Calculated properties

At the DFT-r2SCAN level, an isolated sheet of Sr₅SnO₆ (remark: doubtful) shows an E_vac − E_CBM of 0.7 eV.
At the DFT-PBEsol level, Sr3HfTi2O9 in Cmmm (+2% biaxial strain in the (001) plane) (remark: doubtful) shows a strain energy of 11.14 meV/atom.